r2SCAN meta-GGA gives YPd9Au2 [P4/mmm, no. 123] an ε_2 at 0.5 eV excluding the intraband (Drude) term of 84, an ε_2 at 0.75 eV excluding the intraband (Drude) term of 56, an ε_2 at 1 eV excluding the intraband (Drude) term of 40, an ε_2 at 1.25 eV excluding the intraband (Drude) term of 34, an ε_2 at 1.5 eV excluding the intraband (Drude) term of 26 and an ε_2 at 2 eV excluding the intraband (Drude) term of 15.